At the PBEsol level, RbCdP [P4/nmm] shows a Debye temperature from elastic constants of 211.5 K. According to PBEsol, Li3GaI4 [I4/mmm] has a Debye temperature from elastic constants of 185.7 K. According to PBEsol, PtCd2In [P4/mmm] has a Debye temperature from elastic constants of 169.7 K. According to optB88-vdW, BaHN [I4mm] has a Debye temperature from elastic constants of 275.0 K. According to PBEsol, CaMgTe2 [R-3m] has a Debye temperature from elastic constants of 258.8 K. At the PET-OMAD-S (machine-learned potential) level, Sn [Cmcm] shows a Debye temperature from elastic constants of 161.0 K. As measured, Sn (phase not stated) has a Debye temperature of 195 K (0 K, calorimetric, low-temperature limit). According to HISS, Sr2Ag [Pnnm] has a Debye temperature from elastic constants of 135.2 K. According to PBEsol, Rb2KInBr4 [P2/m] has a Debye temperature from elastic constants of 139.7 K.